Within binary-encounter-Bethe (BEB) theory on Hartree-Fock orbitals with an ωB97M-V threshold, gaseous RhI2 (name: rhodium diiodide) (remark: not checked against measurements; Hartree-Fock's electronic state may differ from DFT's; a ground state's spin is unsure) is found to have a total electron-impact ionization cross section at 10 eV of 0.227 Å², a total electron-impact ionization cross section at 12 eV of 1.79 Å², a total electron-impact ionization cross section at 15 eV of 4.58 Å², a total electron-impact ionization cross section at 20 eV of 8.21 Å², a total electron-impact ionization cross section at 30 eV of 12.3 Å² and a total electron-impact ionization cross section at 50 eV of 14.7 Å².
Ru2MgSc3 (space group P4/mmm, tetragonal) (after r2SCAN structural relaxation) was studied in DFT-PBEsol, where its ballistic conductance per unit area across the (001) plane equals 0.597 ×10¹⁵ S/m², its ballistic conductance per unit area across the (100) plane equals 0.527 ×10¹⁵ S/m², its ballistic conductance per unit area across the (110) plane equals 0.596 ×10¹⁵ S/m², its ballistic conductance per unit area across the (101) plane equals 0.579 ×10¹⁵ S/m² and its ballistic conductance per unit area across the (111) plane equals 0.612 ×10¹⁵ S/m².
CO adsorbed on Al/Ni-terminated NiAl(110) (surface cell area 0.94 nm²) was studied in rev-vdW-DF2, where its work function Φ at 1.1 nm⁻² equals 4.99 eV, its q_Bader per adsorbate (average, 1.1 nm⁻²) equals -0.26 e, its work function Φ at 4.3 nm⁻² equals 5.25 eV, its q_Bader per adsorbate (average, 4.3 nm⁻²) equals -0.25 e, its work function Φ at 6.4 nm⁻² equals 5.42 eV and its q_Bader per adsorbate (average, 6.4 nm⁻²) equals -0.25 e.
the reaction SiH3SiH2* → SiH3* + SiH2* on Ni-terminated δ-Ni2Si(100) (axes b < a < c) was studied in harmonic transition-state theory on RPBE//rev-vdW-DF2 (remark: the barrier may be too low, as DFT didn't follow the whole path), where its common logarithm of the rate constant of the back reaction in s⁻¹ per site, at 300 °C and unit coverages equals 7.5.
the reaction HMe-amd* → Me-amd* + H* on Si-terminated NiSi2(111) (HMe-amd: N,N'-dimethylacetamidine, Me-amd: N,N'-dimethylacetamidinate) was studied in optB88-vdW//rev-vdW-DF2 (remark: the same calculation in rev-vdW-DF2 missed its lab check), where its activation barrier relative to the adsorbed reactant equals 0.72 eV and its transition-state energy relative to the gas-phase reactant equals -0.77 eV.
the elementary step CHCHCCHC* + O* → CCHCCHC* + OH* on Ni(111) was studied in harmonic transition-state theory on rev-vdW-DF2 (remark: this method missed its lab check on barriers), where its log10 of the forward rate coefficient in s⁻¹ per surface site at 200 °C, for unit coverages of the reactants equals -1.7, its log10 of the forward rate coefficient in s⁻¹ per surface site at 300 °C, for unit coverages of the reactants equals 0.9, its log10 of the forward rate coefficient in s⁻¹ per surface site at 400 °C, for unit coverages of the reactants equals 2.8 and its common logarithm of the rate constant of the back reaction in s⁻¹ per site, at 300 °C and unit coverages equals 3.7.
The reaction Ge-S + H2O → Ge-OH + H-S of one molecule with one Ge-S bond in GeS2 (amorphous) (at one 2.14 Å bond selected for low transition-state and product energies, attacked Ge coordinated by 3 S, leaving S by 2 Ge, Ge–S–Ge angle 100°) was studied in r2SCAN+rVV10 (remark: a learned potential made the glass; the attacked bond doesn't fully break), where its ZPE correction to the TS energy (relative to the gas-phase molecule and the empty glass) equals -0.05 eV and its ZPVE contribution to the reaction energy ΔE_r (w.r.t. the gas-phase reactant and guest-free glass) equals 0.01 eV.
gaseous Sn(OMe)2 (name: dimethoxotin) was studied in PBE0-D3(BJ)//ωB97X-D3(BJ) (remark: not checked against measurements), where its vertical IP equals 9.18 eV, its adiabatic ionization potential with rearrangement of the cation equals 8.25 eV, its EA (vertical) equals 0.41 eV, its adiabatic electron affinity EA_ad equals 0.73 eV and its vertical detachment energy of the anion equals 1.08 eV.